DFT results

We ran ΔSCF with r2SCAN on the C_B(0,0) C_B(1,0) C_B(2,0) C_N(-1,-1) C_N(0,0) C_N(1,-1) defect in hBN under (−1, −1)% strain and found that its triplet energy ET is 1.28 eV.